Simulation summary

Within HSE06 on r²SCAN+rVV10 geometries, polar orthorhombic (Pca21) Hf0.5Zr0.5O2 with In on 6.25% of the cation sites and Ta on 6.25% of the cation sites (stress-free, one quasi-random Hf14Zr14In2Ta2O64 cell, uniform polarization reversal with the polar and spacer layers swapping roles) (remark: another path to the same state is lower) is found to have a calculated bandgap energy (at the transition state) of 5.77 eV.
Within HSE06-D3//r²SCAN+rVV10, ZnMe2 adsorbed on hydroxylated β-Ga2O3(010), with 5.8 terminal OH and 5.8 bridging OH per nm² (coverage 0.73 per nm², reacted: split into ZnCH3 (on O) and CH3 (on Ga), 1 Zn-C bond opened) (remark: not checked against measurements; other products may be lower) is found to have a ΔE_ads, reactive, from the gas phase (exothermic < 0) of -1.33 eV.
Within harmonic transition-state theory on r²SCAN+rVV10//rev-vdW-DF2, the dissociation of MoO(NH)Cl₄* into MoOCl₄* and NH* on Mo/N-terminated β-Mo₂N(001) (remark: the same calculation in rev-vdW-DF2 missed its lab check on barriers) is found to have a log10 k_f(200 °C) in s⁻¹ of 7.8, a log10 k_f(300 °C) in s⁻¹ of 8.6, a log10 k_f(400 °C) in s⁻¹ of 9.2 and a log10 k_b (s⁻¹ per site, unit coverages) at 300 °C of -10.6.
O on B's site in free-standing monolayer h-BN was studied in hybrid DFT (HSE06) (remark: the same atoms are lower as another defect; the conduction band edge is a weakly bound state; such values missed their lab check), where its E_c − ε(0/+) equals 5.35 eV and its E_c − ε(−/0) equals 2.14 eV.
AsEt3 adsorbed on α-cristobalite SiO2(101) with 4.9 single silanols per nm² (molecularly adsorbed at 0.61 per nm²) was studied in ωB97M-V//r²SCAN+rVV10 (remark: the same calculation in r2SCAN+rVV10 missed its lab check), where its adsorption energy E_ads (negative = exothermic) equals -0.72 eV.
Within r²SCAN with semicore states, an O atom (bonded to 3 In and 1 Zn at 2.16 to 2.28 Å) in amorphous In-Zn oxide (In:Zn = 1:3) (defect-free, quenched sample 4) (remark: such values missed their lab check; a learned potential made the glass) is found to have a ¹⁷O quadrupolar coupling constant C_Q of -2.40 MHz.
Within r²SCAN+rVV10, a surface Mo atom (bonded to H, O and 10 Mo, and to S of the adsorbate; 1.1 Å below the adsorbate-free surface's top heavy atom) beside reacted BuSH (split into C4H9S (on Mo) and H (on Mo)) on half-monolayer (2×1) phase of O in triply coordinated sites on Mo(110) (θ = 0.89 nm⁻²) (remark: other products may be lower) is found to have an interatomic distance between bonded Mo and H atoms of 1.84 angstrom, an interatomic distance between bonded Mo and O atoms of 2.13 angstrom, a length of the shortest molybdenum–molybdenum bond of 2.65 angstrom, an upper end of the Mo–Mo bond-length range of 3.25 angstrom and a length of the Mo-S bond to the adsorbed species of 2.43 angstrom.
The ligand transfer F* + GeCl4 → Cl* + GeFCl3, which hands Cl to a top Al atom (originally bonded to 5 F) on α-AlF₃(011̄2) (CN = 5 site) (cell area 1.92 nm²) was studied in rev-vdW-DF2//r²SCAN+rVV10 (remark: r2SCAN+rVV10 missed its lab check on barriers; a lower path may exist; the ligand ends on another atom), where its effective barrier including desorption, defined as the largest rise from any state to a later state equals 1.01 eV.
Within ωB97M(2) with measured sublimation enthalpies and rev-vdW-DF2's formation energy of the solid, the reaction IrCp(CO)2(g) + AlI3(g) + 1/2 H2(g) → IrAl(s) + CpH(g) + 2 CO(g) + 3/2 I2(g) (remark: the same calculation in ωB97M-V missed its lab check) is found to have a reaction enthalpy at 298 K of 2.89 eV.
Zr₄CuP (space group P4/mcc) (r2SCAN-relaxed structure) was studied in r²SCAN with spin–orbit coupling, where its ρ₀λ product along a (constant mean free path approximation) equals 21.6 ×10⁻¹⁶ Ω m², its ρλ along the c axis at constant λ equals 13.0 ×10⁻¹⁶ Ω m² and its product of bulk resistivity and electron mean free path ρ_0λ (constant λ, conductivity averaged over directions) equals 17.7 ×10⁻¹⁶ Ω m².
the gas-phase dissociative ionization e⁻ + SiCl3(OMe) → SiCl3⁺ + OCH3 + 2 e⁻ was studied in CCSD(T)//ωB97X-D3(BJ) (remark: not checked against measurements), where its thermochemical threshold E_th(0 K) equals 12.96 eV.
cleavage of iodine from surface-bound SiI₂, with SiI and I both staying adsorbed, on tetragonal MoSi₂(112) terminated by silicon was studied in harmonic transition-state theory on optB88-vdW//rev-vdW-DF2 (remark: the same calculation in rev-vdW-DF2 missed its lab check on barriers; a pose with a barely broken bond is lower), where its log10 k_f(200 °C) in s⁻¹ equals 11.7, its log10 k_f(300 °C) in s⁻¹ equals 11.8 and its log10 k_f(400 °C) in s⁻¹ equals 11.8.
the dissociation step *CCO → *CO + *C on the (101̄5) facet of Ru was studied in r²SCAN+rVV10//rev-vdW-DF2 (remark: the same calculation in rev-vdW-DF2 missed its lab check), where its E_TS − E_IS, with the adsorbed reactant as initial state equals 0.64 eV.
oxygen interstitial defect in a-In-Ga-O, In/Ga = 3/1 (site that forms a peroxide in charge state 0, with one O bonded to Ga at 2.04 Å and In at 2.14 Å and the other to In at 2.16, 2.32 and 2.40 Å) was studied in DFT (r2SCAN) (remark: a learned potential made the glass; not checked against measurements, and a related check on crystals missed; one site in one model), where its ε(2−/0) − E_v equals 0.94 eV.
Interstitial F next to interstitial H in bixbyite In2O3 (space group Ia-3) (charge 0, C1 symmetry, local vibrational mode: the 2nd highest of 6, a bend or wag of H across its bond to O) was studied in RPBE at r²SCAN's lattice, where its harmonic frequency equals 950 1/cm.
A C atom (in CH3Al; bonded to 3 H and Al) of the adsorbed product of the step O-H* + O-AlMe2* → (O)2AlMe* + CH4 (earlier: AlMe3 monomer binds at O-H and loses Me as CH4) on hydroxyl-terminated α-Al₂O₃(0001) at a bridging OH coverage of 15.3 nm⁻² (θ = 0.73 nm⁻²) was studied in r²SCAN ΔSCF on r²SCAN+rVV10 geometries (remark: not checked against measurements; the product may have lower forms), where its ΔE_B(C 1s) relative to gaseous Me3Al (reference C bound to 3 H and Al) equals -1.33 eV, its C 1s core-electron binding-energy shift excluding final-state relaxation, relative to C coordinated by 3 H and Al in gas-phase AlMe₃ equals -0.65 eV and its final-state (screening) part of the C 1s shift (relative to C bonded to 3 H and Al in gaseous AlMe3) equals -0.68 eV.
Within HISS, O-site vacancy in amorphous quaternary In–Ga–Zn–O, In:Ga:Zn = 4:1:1 (structure 6, 174 atoms per cell) (remark: a learned potential made the glass; not checked against measurements) is found to have a macroscopic migration barrier, highest saddle on the easiest long-range path minus deepest-site energy, q = +2 of 1.65 eV.
Within r²SCAN+rVV10, the band of the bend of SiH bonded to two C and Si (the lower in wavenumber of 2 such; one mode per cell) at the reacting site after the step CH3(g) + H* → CH4(g) (at a surface Si atom) on H-covered 3C-SiC(001)-2×1 (simulation cell of 1.5 nm²) (remark: not checked against measurements; the product may have lower forms; less sure, as it couples to atoms that were held) is found to have an out-of-plane IR intensity per cell of 0.3 km/mol.
Within B2GP-PLYP-D3(BJ)//ωB97X-D3(BJ), the gas-phase dissociative electron attachment e⁻ + InMe(NMe2) → In(NMe2) + CH3⁻ (remark: not checked against measurements) is found to have a thermochemical threshold E_th(0 K) of 0.72 eV.
Within LAK on r²SCAN geometries, an O atom (bonded to 1 In, 1 Ga and 1 Zn at 1.82 to 2.04 Å) in amorphous InGaZnO4 (cooled at 270 K/ps) (defect-free, quenched sample 6) (remark: such values missed their lab check; a learned potential made the glass) is found to have a ¹⁷O quadrupolar coupling constant C_Q of 4.83 MHz.
the gas-phase dissociation Zn(OH)(acac)⁻ → Zn(OH) + acac⁻ (acac: acetylacetonato) was studied in ωB97M-V//ωB97X-D3(BJ) (remark: not checked against measurements), where its reaction energy for dissociation at 0 K equals 1.71 eV.
the gas-phase DEA reaction AlCl(PH₃) + e⁻ → Al(PH₃)⁻ + Cl was studied in ωB97M-V//ωB97X-D3(BJ) (remark: not checked against measurements), where its thermochemical threshold E_th(0 K) equals 4.83 eV.
the gas-phase ion-pair formation e⁻ + Ru(CO)3(NCMe) → Ru(CO)3⁻ + MeCN⁺ + e⁻ (NCMe: acetonitrile) was studied in r²SCAN-D4//ωB97X-D3(BJ) (remark: not checked against measurements), where its thermochemical threshold E_th(0 K) equals 11.21 eV.
Within HSE06 ΔSCF on r²SCAN geometries, N_O in sinoite (disilicon dinitride oxide) (charge -1, atom: Si with 4 N at 1.62 to 1.77 Å, 1.6 Å from the defect) (remark: such values missed their lab check; the frozen core may make Si's shifts 10 to 20% too large) is found to have a Si 2p binding energy shift with respect to the pristine bulk of -1.94 eV.
The reaction PCl3(g) → PCl2* + Cl* (dissociative adsorption; the two halves go to opposite ends of two neighbouring dimers) at whichever two nearby dimer atoms give the lowest path (bare Si and bare Si) on bare silicon (001) wafer surface, 2×1 reconstructed (surface supercell of 2.36 nm²) was studied in r²SCAN+rVV10 (remark: not checked against measurements), where its adsorption energy before reaction (negative if bound) equals -0.99 eV, its overall reaction energy, from the separated reactants to the product equals -2.94 eV and its E(product, best site found) − E(separated reactants) equals -3.13 eV.
CoCp(CO)2 adsorbed on β-Si3N4(0001) with 6.0 NH2 and 6.0 NH per nm² (molecularly adsorbed at 0.67 per nm²) was studied in rev-vdW-DF2//r²SCAN+rVV10 (remark: not checked against measurements), where its adsorption energy E_ads (negative = exothermic) equals -0.47 eV.
Ru/Cu(100) (single adatom, 1.5% biaxial tensile strain) was studied in r²SCAN+rVV10 (remark: not checked against measurements), where its adatom migration barrier for hopping in the most favourable direction equals 0.767 eV and its activation barrier for atomic exchange between the adatom and the surface layer equals 0.618 eV.
the hydrolytic ring opening of the silicon nitride model cluster Si(NH₂)₂NH(SiH₂NH)₂ at the Si–N bond of Si(NH₂)₂-NH with H₃PO₄ assistance in aqueous solution (plus 3 explicit H2O, etchant conc. 1 M, proceeding associatively on a path other than the lowest found) was studied in LC-ωPBE-D3(BJ)/SMD//B3LYP-D4 (remark: this method missed its lab check; ωB97M-V's Si-N barriers are far below those from measured etch rates), where its Gibbs free energy of activation ΔG‡ at 25 °C for the greatest climb from the reactants or any previously reached minimum equals 70.2 kJ mol⁻¹.
Within ωB97M-V/SMD//B3LYP-D4 with 12 explicit outer waters, aqueous [AsO2(H3SiO4)(OH)]⁻ (tetrahedral, singlet, ligand bound by 1 O, protonated at O ×3; ligand, in any protonation state: silicate) is found to have a net intrinsic atomic orbital charge of the outer-sphere water molecules of -0.11 e.
Within transition-state theory on r²SCAN+rVV10, the reaction Si-Si + HF → Si-F + H-Si of one molecule with one Si-Si bond in a-SiC:H (42 at.% H, Si₄₀C₄₄H₆₀) (at one 2.4 Å Si–Si bond selected for a low-lying TS, attacked centre linked to 3 C and 1 Si, leaving centre to 3 C and 1 Si with its back bonds at 96°, 101° and 118° to that bond) (remark: not checked against measurements; the glass is a bond-switching model; other bonds change too; no tunnelling or back reaction) is found to have a common logarithm of the preexponential factor A in s⁻¹ (T = 25 °C, zero-point contribution included) of 13.6, a log10 rate coefficient (s⁻¹, molecule already at the bond, 400 °C) of 4.5, a log10 of the rate in s⁻¹, normalized per bond, at the equilibrium gas loading for 1 bar and 400 °C of 1.3, a common logarithm of the preexponential factor A in s⁻¹ (T = 400 °C, zero-point contribution included) of 12.6, a log10 rate coefficient (s⁻¹, molecule already at the bond, 900 °C) of 7.6 and a log10 of the rate in s⁻¹, normalized per bond, at the equilibrium gas loading for 1 bar and 900 °C of 3.4.
antipolar orthorhombic (Pbca) Hf0.5Zr0.5O2 with Ge on 6.25% of the cation sites (clamped to the polar phase's (001) plane at -1% biaxial strain, in its own lowest orientation, one quasi-random Hf15Zr15Ge2O64 cell) was studied in r²SCAN+rVV10, where its mean Bader charge on Ge atoms equals 2.50 e, its mean Bader charge on Hf atoms equals 2.73 e, its mean Bader charge on Zr atoms equals 2.69 e and its mean Bader charge on O atoms equals -1.35 e.
rutile TiO2 with 1 Sn for Ti in 8 formula units ((001) film at 0% biaxial strain, space group C2/m, the ideal rutile cell's axes a ≤ b, single domain at 0 K and fixed strain) was studied in DFT (LDA) (remark: the same calculation in r2SCAN+rVV10 missed its lab check; undoped rutile TiO2 comes out much too soft), where its mean static relative permittivity equals 338, its static k value in the film thickness direction equals 195, its ε_a(0) equals 409, its static dielectric constant along b equals 409 and its static ε_r along c equals 195.